Simulation summary

At the GGA-PBEsol level, Sm-doped monoclinic Hf0.5Zr0.5O2 (P21/c) with Sm on 6.25% of cation sites and charge-compensating vacancies on 1.56% of O sites (fully relaxed Hf15Zr15Sm2O63 supercell, one special quasi-random structure) (remark: not checked against measurements) shows an average ion-clamped dielectric constant ε_∞ of 5.04.
According to r2SCAN+rVV10, Pca2₁ Hf0.5Zr0.5O2 with 18.8% Ge on the cation sites (fully relaxed Hf13Zr13Ge6O64 supercell, one special quasi-random structure) (remark: not checked against measurements; the polar phase is strongly distorted; the cell is held, and may deform if free) has an average ion-clamped dielectric constant ε_∞ of 4.75.